Mg2Hg2TeSe3 (Pm) | HSE06 (remark: doubtful: it includes the strain energy of another functional's geometry) | energy of mixing from MgHgTe2 and MgHgSe2 in the Pmn21 structure: 28.15 meV/atom